Compound & Case & Functional & Remark & Isotropic C-13 hyperfine coupling of the atom with the most spin (charge state 0) [MHz] \\
\hline
C dangling bond back-bonded to three Si atoms near the interface of SiO$_2$ on the polar faces of 4H-SiC (model 2) & 0.9 Å into the 4H-SiC from interface 2, the C face, (000-1), of 4H-SiC against SiO2 & DFT-HSE06 & one site in one model; this method missed its lab check & 111.7 \\